Within r2SCAN meta-GGA, GeSiS4 (I-4) is found to have a density of 2.72 g/cm3, a ΔE vs. competing phases of 9 meV per atom and a cohesive energy of the solid of 3.97 eV atom⁻¹.